Calculated properties

HSE06 + one-dimensional multiphonon theory run on indium gallium zinc oxide (InGaZnO4) (No. 10), vacancy–vacancy complex (V_O–V_Zn), ordered cations, at the O site with nearest neighbours 2 Ga + 2 Zn (d_avg = 1.99 Å), spin moment 1 μB in the +1 charge state and 0 μB in the 0 charge state (remark: one charge is never the lowest (negative U); the carrier changes its orbital on the way; other routes probably dominate; depends on where the coupling is taken; such values missed their lab check badly, and real capture can be far faster) finished: σn (direct multiphonon, 300 K, q = +1) = 1e-18 cm², σn (direct multiphonon, 150 K, q = +1) = 8.1e-20 cm², σn (direct multiphonon, 450 K, q = +1) = 7.4e-18 cm², nonradiative electron capture coefficient at 300 K, direct multiphonon emission, for a center initially in charge state +1 = 2.3e-11 cm³/s, local Arrhenius activation energy of the electron-capture cross-section σn at about 300 K, trap charge +1 before capture = 0.12 eV
DFT-r2SCAN run on beta-Ga2O3 (C2/m), N on O's site next to interstitial H, in its lowest form at each charge (remark: the pair may not be bound; not checked against measurements) finished: P_min (q = +2, EF at VBM), lowest principal value of the elastic dipole tensor Pij (P > 0 for expansion) = -4.7 eV, median eigenvalue of Pij for q = +2 and EF = Ev (positive = lattice expansion) = 8.8 eV, largest principal elastic dipole component, q = +2, Fermi level referenced to and set at the VBM (positive sign for lattice dilation) = 12.0 eV
RPBE//rev-vdW-DF2 run on CH3CHC on a C54 TiSi2(131) surface terminated by both Si and Ti atoms (indexed with a < b < c) (remark: the same calculation in rev-vdW-DF2 missed its lab check) finished: formation energy (reference species: CH4(g), H2(g)) = 3.17 eV
DFT (LDA) run on polar Pca2₁ ZrO2 containing Mn on 6.25% of cation sites together with compensating O-site vacancies on 3.12% of O sites, no applied stress, random alloy modelled by one Zr30Mn2O62 SQS, single-domain, axis convention: 1 the longest axis, 3 parallel to P on the fluorite-referenced branch (remark: not checked against measurements) finished: d33 = -2.8 pm/V, d31 = -0.2 pm/V, d32 = -3.5 pm/V, d15 = -1.5 pm/V, d24 = 9.6 pm/V, film piezoelectric modulus d33,f under substrate clamping, along c = -4.13 pm/V
r2SCAN+rVV10 run on amorphous SiO2 terminated with free OH groups at 1.4 per nm², etch step (*O)2SiF2 + Cl2(g) → (*O)SiClF2 + *OCl (Cl2 breaking the Si-O back bond; once the site has reacted with 1 HF), attack on the 1.59 Å bond of the Si with pre-reaction bonds to F (1.58, 1.58 Å) and O (1.59, 1.60 Å), in a cell of 1.45 nm² (remark: one patch of a glass that a learned potential made; one site of one small amorphous model; the surface is metastable, as it has a lower form; charges from the smooth valence density) finished: AIM atomic charge of the reacting O at the TS geometry = -1.16 e, AIM atomic charge of the reacting Si at the TS geometry = 3.20 e
DFT-r2SCAN run on sinoite (disilicon dinitride oxide), B atom occupying a Si lattice site (B_Si), charge state -1, C1 symmetry finished: B–O bond length at the defect = 1.487 Å, net spin magnetic moment = 0 μ_B
ωB97M-V/SMD//B3LYP-D4 run on SiO2 etching by aqueous OH⁻ plus N(CH3)4⁺ (cluster SiF3-OSiH3, Si-O bond broken), associative reaction path, 1 M etchant as a preformed complex, 3 added explicit waters (remark: this method missed its lab check; no saddle was found, so a constrained structure stands in for it; in ωB97M-V/SMD it lies below a neighboring minimum, so is no barrier from that side) finished: relative Gibbs energy of TS1 (Si-O bond forming and H transfer, 25 °C, separated reactants taken as zero) = 26.9 kJ/mol
DFT-r2SCAN run on a Si dangling bond (backed by two O and one Si) near the interface of SiO2 on Si0.75Ge0.25(110) strained to Si, 1.4 Å into the amorphous SiO2 from interface 1, total charge 0, reaction: Si• + HCl → Si-Cl + H (remark: one path at one site in one model; not checked against measurements) finished: forward activation energy = 0.57 eV, reverse barrier = 0.61 eV, energy difference between final and initial states, E_f − Ei = -0.04 eV
PBEsol on rescaled r2SCAN geometries run on OsAl (No. 221), B at a vacancy trap on the Os sublattice, B coordinated by 7 Os and 1 Al, one Al displaced from its site onto the Os sublattice, vacancy formation energy included, B from B2H6 with H2 as by-product, removed Os referenced to elemental Os (remark: not checked against measurements) finished: E_sol (no ZPE) = 1.75 eV, ΔE_sol (with r2SCAN ZPE correction) = 1.37 eV
rev-vdW-DF2 run on C6H5C2H5 adlayer on Ru(0001), 1.02 nm² cell, PhEt: ethylbenzene (remark: a forced packing, past saturation) finished: work function of the adsorbate-covered surface at 3.9 per nm² = 3.10 eV, mean Bader partial charge summed over each adsorbate, at 3.9 adsorbates per square nanometer = -0.29 e
r2SCAN ΔSCF run on amorphous ternary oxide containing indium and zinc in a mole ratio of 2 to 1, metal with a share of the trapped electrons at an O vacancy (charge 0) (remark: not checked against measurements; a learned potential made the glass; some sites may ionize in a larger cell) finished: mean In 3d core-level binding-energy shift over 7 In sites (relative to the In mean in the defect-free film) = -0.31 eV, In 3d CLS (min. of 7 In sites, site BE minus average In BE in the defect-free film) = -0.94 eV, highest In 3d core-level shift among 7 In sites, relative to the mean In 3d binding energy of the defect-free film = 0.02 eV, dispersion (1 s.d.) of indium 3d core-level shifts among the 7 such sites occupied by indium = 0.33 eV
r2SCAN+rVV10 run on 3-hexyne adsorbed on amorphous Si3N4 with 4.3 NH2 and 4.3 NH per nm², coverage 0.86 per nm², reacted: 1 of its C on 1 N, 1 of its C on 1 Si, inserted into a surface bond, and in the surface 1 Si-N bond opened (remark: not checked against measurements; one small patch, and a learned potential made the glass; the surface is metastable, as it has a lower form; other products may be lower) finished: reactive adsorption energy from the gas (negative if exothermic) = -1.66 eV
r2SCAN molecular dynamics run on hydrogen-terminated Si0.5Ge0.5 (100) in the 2×1 reconstruction with singly capped dimer atoms, recoil ejection of GeH from the surface, kick along the outward normal to the group GeH as a whole, which has 2 Ge-Ge and 1 Ge-Si bonds to the surface and whose Ge lies 1.45 Å below the highest atom, 1.22 nm² cell at 0 K, one trajectory after a recoil of 8.735 eV finished: peak restoring force on the GeH group = 4.08 eV/Å, GeH rise at max. force = 1.09 Å, GeH exit angle relative to the normal as it clears the surface = 59 degrees, lateral kinetic energy of GeH as it clears the surface = 0.85 eV, kinetic energy of the GeH group about its centre of mass as it comes free = 0.43 eV, substrate kinetic energy as GeH escapes from the surface = 0.79 eV
B3LYP-D4/C-PCM run on sixth transition state in the aqueous cleavage of the Si-N bond of Si(NH2)3-NHSiH3 (a cluster model of silicon nitride) by HF with HCl, 3 further explicit waters, etchant at 1 mol/L, its parts already together, associative path; at this point: Si-N breaks finished: distance between the central Si and the leaving N = 2.689 Å, magnitude of the imaginary frequency ν‡ = 98 cm⁻¹
HSE06 on r2SCAN geometries run on elemental silicon (Si) (No. 227), Ni substituting for Si at the 30° Shockley partial, Burgers vector 1/6⟨112⟩, line along ⟨110⟩, glide plane (111), core structure: glide set, with its core atoms paired along the line, one defect per 15.4 Å of line (remark: the same calculation in r2SCAN missed its lab check) finished: dislocation binding energy for a Fermi level 0.16 eV above the valence band maximum, positive if attractive = 1.18 eV, dislocation binding energy for a Fermi level 1.11 eV above the valence band maximum, positive if attractive = 1.30 eV
ωB97M-V//ωB97X-D3(BJ) run on the gas-phase ion-pair formation e⁻ + 1,2,4,5-C6H2F4 → C6HF4⁺ (SMILES Fc1[c]c(F)c(F)cc1F) + H⁻ + e⁻, parent molecule: 1,2,4,5-tetrafluorobenzene (remark: not checked against measurements; a ground state's spin is unsure; spin-contaminated) finished: thermodynamic energy threshold E_thr at 0 K = 13.67 eV